Calculated properties

* TaFe2Pd (P4/mmm, No. 123): r²SCAN ε′(633 nm) 20, imaginary part of the relative permittivity at 633 nm 33